Relaxed structures from a DFT study of interstitial Ti at the 90° Shockley partial in Ge (Fd-3m)

They can include metastable forms and reference structures, such as a clean host or a free molecule. Learned potentials proposed many of the starting structures, and made any amorphous part.

The defect in the dipole's cell (Ge576Ti, charge +1, net moment 3 μB), relaxed in r2SCAN:
577
Lattice="19.6782 -19.7375 0.0104 21.9969 19.7375 -0.0297 0 0 16.0607" pbc="T T T"
Ge 20.514 -16.857 0.018
Ge 22.793 -16.017 0.015
Ge 15.745 -13.561 0.018
Ge 22.7 -13.559 0.011
Ge 18.064 -12.734 0.015
Ge 24.978 -12.693 0.008
Ge 11.008 -10.287 0.022
Ge 18.027 -10.267 0.011
Ge 24.95 -10.251 0.004
Ge 20.349 -9.449 0.008
Ge 20.375 -6.987 0.009
Ge 27.269 -6.995 -0.004
Ge 15.733 -6.157 0.003
Ge 22.7 -6.164 0.005
Ge 29.576 -6.196 0.019
Ge 8.608 -6.137 0.011
Ge 29.609 -3.751 0.028
Ge 8.527 -3.662 -0.001
Ge 15.833 -3.688 0.003
Ge 22.802 -3.703 0.006
Ge 3.829 -2.877 0.02
Ge 18.205 -2.879 0.003
Ge 25.133 -2.881 -0.003
Ge 18.517 -0.426 0.01
Ge 1.131 0.414 0.032
Ge 20.85 0.417 -0.009
Ge 7.675 2.918 -0.005
Ge 21.143 2.869 0.003
Ge 14.356 3.021 0.016
Ge 30.599 3.589 0.049
Ge 23.488 3.702 0.003
Ge 37.857 3.713 -0.004
Ge 16.658 3.766 0.003
Ge 30.643 6.087 0.016
Ge 16.719 6.202 0.006
Ge 23.604 6.163 -0.002
Ge 32.983 6.945 0.001
Ge 19.025 7.007 -0.002
Ge 25.945 6.977 0.002
Ge 25.977 9.445 -0.003
Ge 12.159 9.457 -0.013
Ge 19.046 9.454 0.001
Ge 14.458 10.253 0.024
Ge 21.349 10.281 -0.008
Ge 28.311 10.259 0.007
Ge 21.315 12.738 -0.009
Ge 28.289 12.739 -0.007
Ge 16.721 13.502 -0.014
Ge 23.618 13.564 -0.012
Ge 23.524 16.024 -0.013
Ge 18.9 16.825 -0.014
Ge 3.497 -0.414 0.082
Ge 7.951 0.451 0.072
Ge 35.57 2.788 0.074
Ge 14.433 12.684 0.058
Ge 31.921 -2.994 0.156
Ge 13.924 0.643 0.275
Ge 32.483 -0.654 0.693
Ge 11.605 0.651 1.304
Ge 34.793 -0.643 1.729
Ge 11.043 3.002 1.841
Ge 12.198 -6.079 1.943
Ge 12.233 -3.574 1.875
Ge 24.332 0.404 1.94
Ge 8.718 7.067 1.938
Ge 17.059 -16.857 2.028
Ge 19.351 -16.013 2.026
Ge 19.242 -13.557 2.02
Ge 26.128 -13.527 1.999
Ge 14.508 -12.791 2.019
Ge 21.544 -12.73 2.016
Ge 14.505 -10.294 2.011
Ge 21.507 -10.273 2.012
Ge 28.378 -10.249 1.983
Ge 16.844 -9.461 2.02
Ge 30.691 -9.497 2.003
Ge 9.834 -9.429 2.028
Ge 23.809 -9.439 2.013
Ge 30.683 -7.079 2.01
Ge 16.876 -6.981 2.022
Ge 23.834 -6.988 2.012
Ge 9.843 -6.92 2.012
Ge 19.221 -6.17 2.018
Ge 26.144 -6.171 2.004
Ge 5.034 -3.688 2.033
Ge 19.325 -3.702 2.022
Ge 26.233 -3.718 2.007
Ge 35.222 -3.03 2.013
Ge 21.674 -2.876 2.01
Ge 28.546 -2.917 2.044
Ge 7.354 -2.824 2.043
Ge 14.678 -2.814 1.988
Ge 28.8 -0.455 1.963
Ge 21.961 -0.422 1.992
Ge 17.489 0.424 2.04
Ge 39.373 0.416 1.991
Ge 4.27 2.886 2.015
Ge 17.714 2.881 2.016
Ge 24.647 2.857 1.996
Ge 34.156 3.536 2.014
Ge 27.04 3.646 1.994
Ge 20.035 3.706 2.012
Ge 6.513 3.769 1.981
Ge 13.272 3.899 1.998
Ge 27.121 6.127 1.996
Ge 34.162 6.058 1.993
Ge 20.143 6.162 2.007
Ge 13.299 6.304 2.011
Ge 29.482 6.924 2.037
Ge 15.608 7.034 2.015
Ge 22.462 6.995 2.004
Ge 29.505 9.429 2.012
Ge 15.611 9.461 2.027
Ge 22.497 9.456 2.003
Ge 17.903 10.278 2.009
Ge 24.817 10.281 2.002
Ge 17.866 12.721 2.008
Ge 24.794 12.747 1.999
Ge 20.152 13.552 2.001
Ge 27.114 13.58 2.001
Ge 20.054 16.002 1.994
Ge 22.332 16.845 1.993
Ge 22.021 19.307 2.004
Ge 32.97 -6.287 2.104
Ge 15.176 -0.383 2.086
Ge 4.671 0.435 2.088
Ge 31.7 2.753 2.114
Ge 32.955 -3.864 2.165
Ge 7.085 -0.353 2.197
Ge 31.094 0.346 2.418
Ge 11.74 -0.355 3.607
Ge 35.76 0.347 3.829
Ge 11.13 -2.763 3.909
Ge 38.176 -0.442 3.937
Ge 27.658 0.377 3.941
Ge 9.889 3.855 3.862
Ge 9.874 6.277 3.922
Ge 20.522 -16.852 4.032
Ge 22.799 -16.008 4.032
Ge 15.733 -13.583 4.019
Ge 22.696 -13.559 4.023
Ge 18.053 -12.748 4.023
Ge 24.982 -12.728 4.017
Ge 11.006 -10.296 4.026
Ge 18.025 -10.282 4.021
Ge 24.942 -10.284 4.015
Ge 20.347 -9.46 4.019
Ge 27.233 -9.467 3.998
Ge 13.335 -9.424 4.008
Ge 20.377 -6.998 4.019
Ge 27.234 -7.04 4.01
Ge 13.352 -6.919 3.985
Ge 29.544 -6.31 4.014
Ge 22.697 -6.167 4.017
Ge 8.68 -6.05 4.029
Ge 15.714 -6.128 4.027
Ge 29.569 -3.905 4.028
Ge 36.336 -3.778 4.046
Ge 22.799 -3.711 4.014
Ge 15.788 -3.646 4.035
Ge 8.67 -3.53 4.023
Ge 3.8 -2.887 4.03
Ge 18.182 -2.863 4.03
Ge 25.121 -2.888 4.009
Ge 3.479 -0.423 4.037
Ge 25.344 -0.431 3.986
Ge 1.153 0.423 4.012
Ge 20.869 0.415 4.034
Ge 28.153 2.809 4.035
Ge 35.491 2.819 3.98
Ge 14.291 2.909 3.982
Ge 21.158 2.87 4.014
Ge 7.624 3.018 4.015
Ge 16.603 3.712 4.019
Ge 23.505 3.699 4.003
Ge 37.813 3.686 3.989
Ge 16.697 6.165 4.021
Ge 23.617 6.166 4.005
Ge 32.993 6.931 4.008
Ge 19.006 6.983 4.013
Ge 25.961 6.981 4.001
Ge 12.161 7.072 4.015
Ge 19.035 9.434 4.011
Ge 12.153 9.489 4.022
Ge 25.999 9.461 4.002
Ge 14.466 10.242 4.042
Ge 21.337 10.269 4.011
Ge 28.337 10.297 4.01
Ge 21.306 12.725 4.009
Ge 28.337 12.794 4.003
Ge 16.719 13.518 4.026
Ge 23.607 13.553 4.004
Ge 23.504 16.01 3.999
Ge 18.901 16.843 4
Ge 18.497 -0.41 4.087
Ge 14.034 0.447 4.064
Ge 30.597 3.575 4.146
Ge 30.642 6.079 4.075
Ge 14.449 12.664 4.078
Ge 31.798 -3.009 4.184
Ge 8.05 0.629 4.3
Ge 31.233 -0.657 4.722
Ge 10.36 0.641 5.342
Ge 28.912 -0.65 5.75
Ge 34.885 -0.461 5.95
Ge 39.353 0.407 5.941
Ge 10.922 2.983 5.871
Ge 17.029 -16.866 6.026
Ge 19.331 -16.027 6.035
Ge 19.231 -13.567 6.032
Ge 26.126 -13.511 6.039
Ge 14.557 -12.736 6.024
Ge 21.535 -12.741 6.032
Ge 14.531 -10.258 6.011
Ge 21.496 -10.285 6.03
Ge 28.385 -10.26 6.001
Ge 23.799 -9.458 6.022
Ge 30.685 -9.464 6.038
Ge 9.833 -9.436 6.031
Ge 16.865 -9.444 6.025
Ge 16.892 -6.975 6.022
Ge 23.816 -7.011 6.025
Ge 30.678 -7.044 6.046
Ge 9.843 -6.931 6.031
Ge 19.234 -6.166 6.025
Ge 26.121 -6.208 6.018
Ge 12.192 -6.086 6.008
Ge 26.179 -3.772 6.021
Ge 5.016 -3.708 6.026
Ge 19.34 -3.705 6.024
Ge 12.221 -3.584 5.984
Ge 28.482 -3.028 6.008
Ge 21.687 -2.875 6.023
Ge 35.168 -2.929 6.029
Ge 7.317 -2.82 6.018
Ge 21.98 -0.423 6.034
Ge 24.314 0.42 6.014
Ge 4.276 2.899 6.028
Ge 17.701 2.874 6.029
Ge 24.625 2.872 6.02
Ge 13.232 3.743 5.998
Ge 20.031 3.698 6.018
Ge 26.995 3.686 6.016
Ge 34.298 3.673 6.009
Ge 6.524 3.793 6.043
Ge 34.234 6.149 6.007
Ge 13.267 6.188 6.007
Ge 20.139 6.159 6.02
Ge 27.106 6.155 6.019
Ge 8.734 7.046 5.957
Ge 15.573 6.989 6.029
Ge 22.463 6.984 6.014
Ge 29.46 6.966 6.043
Ge 15.593 9.428 6.046
Ge 22.496 9.446 6.015
Ge 29.495 9.455 6.025
Ge 17.895 10.245 6.021
Ge 24.817 10.267 6.011
Ge 17.869 12.687 6.018
Ge 24.788 12.734 6.009
Ge 20.148 13.553 6.014
Ge 27.105 13.563 6.008
Ge 20.06 16.01 6.01
Ge 22.34 16.85 6.008
Ge 22.042 19.317 5.982
Ge 32.976 -6.271 6.09
Ge 32.951 -3.85 6.144
Ge 14.633 -2.812 6.067
Ge 6.805 -0.383 6.129
Ge 4.502 0.432 6.068
Ge 17.318 0.43 6.096
Ge 31.98 2.793 6.134
Ge 14.892 -0.345 6.203
Ge 32.607 0.383 6.436
Ge 10.229 -0.387 7.62
Ge 10.852 -2.799 7.915
Ge 27.939 0.335 7.85
Ge 36.043 0.353 7.924
Ge 9.891 3.843 7.912
Ge 20.513 -16.856 8.044
Ge 22.793 -16.017 8.043
Ge 15.748 -13.554 8.035
Ge 22.7 -13.559 8.039
Ge 18.067 -12.731 8.042
Ge 24.978 -12.693 8.037
Ge 11.01 -10.285 8.037
Ge 18.029 -10.264 8.038
Ge 24.949 -10.252 8.034
Ge 13.349 -9.447 8.02
Ge 20.35 -9.447 8.037
Ge 27.25 -9.435 8.009
Ge 13.379 -6.959 7.998
Ge 20.376 -6.985 8.038
Ge 27.267 -6.996 8.026
Ge 15.734 -6.155 8.031
Ge 22.701 -6.164 8.034
Ge 29.575 -6.198 8.048
Ge 8.609 -6.137 8.035
Ge 36.324 -3.799 8.011
Ge 8.528 -3.662 8.027
Ge 15.834 -3.686 8.032
Ge 22.802 -3.703 8.035
Ge 18.206 -2.878 8.032
Ge 25.134 -2.882 8.026
Ge 18.518 -0.426 8.04
Ge 25.513 -0.437 7.958
Ge 38.352 -0.443 7.986
Ge 20.852 0.417 8.02
Ge 28.194 2.804 7.977
Ge 35.574 2.798 7.964
Ge 7.675 2.919 8.026
Ge 21.144 2.869 8.031
Ge 14.356 3.021 8.047
Ge 23.49 3.702 8.026
Ge 37.859 3.719 8.026
Ge 16.659 3.766 8.034
Ge 30.647 6.089 8.032
Ge 16.719 6.201 8.037
Ge 23.604 6.163 8.027
Ge 9.866 6.264 7.966
Ge 32.99 6.947 8.004
Ge 12.164 7.037 8.009
Ge 19.025 7.006 8.029
Ge 25.944 6.978 8.025
Ge 25.977 9.446 8.024
Ge 12.159 9.457 8.017
Ge 19.046 9.453 8.032
Ge 21.349 10.281 8.023
Ge 28.309 10.266 8.031
Ge 21.315 12.738 8.021
Ge 28.288 12.744 8.022
Ge 16.72 13.504 8.015
Ge 23.619 13.564 8.018
Ge 23.525 16.024 8.017
Ge 18.898 16.827 8.016
Ge 29.607 -3.753 8.056
Ge 3.83 -2.877 8.05
Ge 3.497 -0.414 8.112
Ge 1.132 0.414 8.061
Ge 7.951 0.451 8.102
Ge 30.6 3.589 8.056
Ge 14.458 10.253 8.054
Ge 14.432 12.685 8.088
Ge 31.917 -2.992 8.185
Ge 13.924 0.643 8.305
Ge 32.468 -0.647 8.713
Ge 11.605 0.651 9.335
Ge 34.778 -0.638 9.751
Ge 12.234 -3.571 9.905
Ge 11.043 3.003 9.872
Ge 19.244 -13.556 10.047
Ge 26.127 -13.526 10.029
Ge 14.543 -12.768 10.05
Ge 21.545 -12.73 10.045
Ge 14.517 -10.277 10.034
Ge 21.506 -10.274 10.042
Ge 28.377 -10.249 10.013
Ge 16.855 -9.451 10.049
Ge 30.691 -9.496 10.033
Ge 9.827 -9.423 10.035
Ge 23.809 -9.44 10.043
Ge 30.682 -7.078 10.041
Ge 23.833 -6.99 10.042
Ge 9.843 -6.913 10.039
Ge 19.226 -6.165 10.048
Ge 26.142 -6.175 10.034
Ge 12.2 -6.076 9.971
Ge 26.229 -3.724 10.037
Ge 35.219 -3.026 10.039
Ge 21.675 -2.875 10.04
Ge 14.679 -2.813 10.018
Ge 28.789 -0.469 9.989
Ge 21.962 -0.421 10.021
Ge 24.334 0.402 9.967
Ge 39.374 0.416 10.016
Ge 4.269 2.886 10.044
Ge 17.715 2.881 10.046
Ge 24.641 2.857 10.022
Ge 34.242 3.504 9.95
Ge 20.036 3.706 10.041
Ge 27.032 3.652 9.998
Ge 6.512 3.769 10.01
Ge 13.272 3.899 10.028
Ge 27.119 6.133 10.022
Ge 34.208 6.102 9.982
Ge 20.143 6.162 10.037
Ge 13.299 6.304 10.041
Ge 29.481 6.932 10.04
Ge 15.608 7.035 10.045
Ge 22.462 6.995 10.034
Ge 8.718 7.067 9.968
Ge 29.499 9.436 10.037
Ge 22.497 9.456 10.033
Ge 17.903 10.279 10.039
Ge 24.817 10.281 10.03
Ge 17.865 12.722 10.037
Ge 24.794 12.748 10.029
Ge 20.152 13.552 10.03
Ge 27.114 13.582 10.031
Ge 20.055 16.002 10.022
Ge 22.332 16.845 10.022
Ge 22.022 19.307 10.032
Ge 17.065 -16.858 10.051
Ge 19.356 -16.013 10.054
Ge 16.881 -6.973 10.052
Ge 32.969 -6.286 10.134
Ge 5.034 -3.687 10.064
Ge 19.327 -3.699 10.051
Ge 28.541 -2.927 10.073
Ge 7.355 -2.824 10.073
Ge 15.177 -0.382 10.116
Ge 4.671 0.435 10.118
Ge 17.49 0.425 10.069
Ge 31.685 2.705 10.097
Ge 15.611 9.461 10.056
Ge 32.953 -3.863 10.193
Ge 7.085 -0.353 10.227
Ge 31.077 0.325 10.463
Ge 11.74 -0.354 11.638
Ge 35.761 0.332 11.848
Ge 11.13 -2.762 11.94
Ge 9.888 3.855 11.892
Ge 15.747 -13.577 12.05
Ge 24.982 -12.728 12.048
Ge 24.941 -10.285 12.046
Ge 27.233 -9.467 12.029
Ge 13.358 -9.414 12.038
Ge 20.377 -6.998 12.05
Ge 27.233 -7.041 12.041
Ge 13.355 -6.909 12.016
Ge 29.543 -6.31 12.045
Ge 22.696 -6.17 12.048
Ge 22.795 -3.714 12.045
Ge 25.116 -2.895 12.04
Ge 25.33 -0.44 12.018
Ge 38.182 -0.442 11.965
Ge 27.647 0.349 11.972
Ge 1.153 0.423 12.041
Ge 35.55 2.799 12.018
Ge 14.292 2.909 12.012
Ge 21.158 2.87 12.045
Ge 7.623 3.017 12.045
Ge 16.604 3.712 12.049
Ge 23.506 3.699 12.033
Ge 37.846 3.697 12.021
Ti 33.03 4.381 12.047
Ge 23.616 6.166 12.035
Ge 9.874 6.278 11.952
Ge 19.006 6.983 12.043
Ge 25.961 6.982 12.03
Ge 33.008 7.015 12.031
Ge 12.16 7.072 12.046
Ge 19.035 9.434 12.041
Ge 25.997 9.462 12.032
Ge 21.338 10.269 12.041
Ge 28.335 10.297 12.04
Ge 21.306 12.726 12.038
Ge 28.336 12.795 12.034
Ge 23.607 13.553 12.035
Ge 23.505 16.01 12.029
Ge 18.903 16.842 12.028
Ge 20.524 -16.852 12.062
Ge 22.8 -16.008 12.062
Ge 22.696 -13.559 12.054
Ge 18.065 -12.745 12.055
Ge 18.028 -10.278 12.052
Ge 11.006 -10.223 12.058
Ge 20.349 -9.459 12.051
Ge 8.68 -6.051 12.06
Ge 15.719 -6.124 12.058
Ge 29.569 -3.906 12.06
Ge 36.336 -3.776 12.072
Ge 15.789 -3.643 12.065
Ge 8.67 -3.529 12.053
Ge 3.8 -2.888 12.061
Ge 18.184 -2.861 12.061
Ge 3.479 -0.423 12.067
Ge 18.498 -0.409 12.117
Ge 14.034 0.448 12.094
Ge 20.87 0.416 12.065
Ge 28.073 2.789 12.064
Ge 30.608 6.09 12.086
Ge 16.697 6.165 12.051
Ge 12.153 9.49 12.053
Ge 14.466 10.243 12.072
Ge 14.449 12.664 12.107
Ge 16.719 13.52 12.054
Ge 31.8 -3.013 12.216
Ge 30.514 3.52 12.167
Ge 8.05 0.629 12.331
Ge 31.232 -0.663 12.767
Ge 10.359 0.642 13.373
Ge 28.912 -0.648 13.792
Ge 10.922 2.983 13.901
Ge 14.532 -10.258 14.048
Ge 28.386 -10.259 14.032
Ge 26.122 -6.207 14.049
Ge 12.193 -6.085 14.042
Ge 12.221 -3.582 14.015
Ge 28.483 -3.028 14.041
Ge 7.317 -2.821 14.05
Ge 34.902 -0.463 13.979
Ge 24.31 0.417 14.048
Ge 39.355 0.405 13.972
Ge 13.232 3.743 14.029
Ge 20.033 3.698 14.05
Ge 13.267 6.189 14.037
Ge 20.14 6.159 14.05
Ge 27.102 6.159 14.05
Ge 8.734 7.046 13.987
Ge 22.464 6.984 14.045
Ge 22.496 9.446 14.045
Ge 24.818 10.266 14.043
Ge 17.869 12.688 14.047
Ge 24.788 12.733 14.039
Ge 20.148 13.552 14.044
Ge 27.106 13.562 14.04
Ge 20.061 16.01 14.039
Ge 22.341 16.849 14.038
Ge 22.043 19.316 14.012
Ge 17.038 -16.868 14.065
Ge 19.337 -16.028 14.069
Ge 19.233 -13.568 14.067
Ge 26.126 -13.51 14.07
Ge 14.578 -12.738 14.055
Ge 21.536 -12.741 14.064
Ge 21.496 -10.285 14.062
Ge 23.799 -9.458 14.054
Ge 30.685 -9.463 14.069
Ge 9.825 -9.43 14.084
Ge 16.868 -9.445 14.058
Ge 16.892 -6.975 14.054
Ge 23.816 -7.011 14.057
Ge 30.679 -7.043 14.077
Ge 9.842 -6.924 14.066
Ge 32.978 -6.272 14.12
Ge 19.234 -6.167 14.056
Ge 26.179 -3.772 14.053
Ge 5.016 -3.71 14.057
Ge 19.339 -3.705 14.055
Ge 21.686 -2.877 14.054
Ge 35.174 -2.932 14.061
Ge 14.633 -2.812 14.099
Ge 21.977 -0.424 14.066
Ge 4.502 0.432 14.099
Ge 17.318 0.43 14.127
Ge 4.275 2.899 14.06
Ge 17.701 2.874 14.059
Ge 24.616 2.871 14.055
Ge 34.372 3.629 14.14
Ge 26.985 3.691 14.07
Ge 6.524 3.793 14.074
Ge 34.25 6.166 14.079
Ge 15.573 6.989 14.059
Ge 29.461 6.957 14.087
Ge 15.593 9.429 14.076
Ge 29.491 9.45 14.054
Ge 17.894 10.246 14.05
Ge 32.955 -3.851 14.175
Ge 6.804 -0.383 14.16
Ge 14.892 -0.344 14.234
Ge 31.956 2.751 14.201
Ge 32.626 0.365 14.476
Ge 10.229 -0.387 15.651
Ge 10.851 -2.8 15.947
Ge 27.935 0.338 15.888
Ge 9.891 3.842 15.942
Ge 27.251 -9.434 16.04
Ge 13.378 -6.962 16.031
Ge 36.326 -3.802 16.045
Ge 25.51 -0.437 15.992
Ge 38.358 -0.446 16.019
Ge 36.051 0.351 15.959
Ge 28.192 2.805 16.025
Ge 9.866 6.264 15.996
Ge 12.165 7.037 16.04
Ge 13.346 -9.451 16.057
